- Ni3Cu5 in #8, (001) plane strained biaxially by +1.5%: MACE-MPA-0 (machine-learned potential) volume 11.7 Å³/atom
- Ge2ZrHfO6 in Amm2: DFT (LDA) (remark: doubtful: it includes the strain energy of another functional's geometry) ΔEf -2.66 eV atom⁻¹
- TiHfCN in #123, (001) plane strained biaxially by -1%: PET-OMat-S (machine-learned potential) (remark: without LO-TO splitting) highest Γ-point phonon frequency 632 cm⁻¹
- CuAgIn5Sn in #99, under an applied pressure of 1 GPa: DFT-r2SCAN cell length a 3.172 angstrom, lattice constant c 17.75 angstrom, ρ 8.033 g cm⁻³, average nearest-neighbor distance 2.980 angstrom, minimum distance from Cu to its nearest neighbors 2.813 angstrom, distance from Cu to its farthest first-shell neighbor 2.814 angstrom
- In2GaAl3N6 in #156: DFT-PBEsol average electron effective mass 0.16 m_0
- AlBNAs in #187: PBE+D3(BJ) volume 16.3 Å³/atom
- HfCoGa5 in P4/mmm: DFT-PBE mean density of states in a window of roughly ±0.2 eV centred on EF 0.376 states/eV per atom
- NaScO2 in I41/amd, at 3 GPa: SCAN calculated bandgap energy 4.09 eV